Q: What does r2SCAN+rVV10 with HSE06 band edges give for R-3m KLaTe2(0001) on P63/mmc MoTe2(0001)?
A: The valence offset (film less substrate) is 1.09 eV and the conduction offset (film less substrate) is 1.84 eV.

Task: estimate the r2SCAN+rVV10 with HSE06 band edges result for P-1 HfZrO4(001) [baddeleyite (001)] on Cmcm CsCuO(100).
Answer: valence offset (film less substrate) -2.38 eV and conduction offset (film less substrate) 0.80 eV

Q: What does r2SCAN+rVV10 with HSE06 band edges give for α-BiTaO4(010)/perovskite YScO3(110)?
A: The valence offset (film less substrate) is 0.57 eV and the conduction offset (film less substrate) is -1.51 eV.

Task: estimate the r2SCAN+rVV10 with HSE06 band edges result for chalcopyrite CaGeN2(110)/cubic C(110).
Answer: valence offset (film less substrate) 0.34 eV and conduction offset (film less substrate) -0.96 eV